Simulation summary

SrCu2SiS4 in P3121 by hybrid DFT (HSE06) → enthalpy of formation -1.08 eV per atom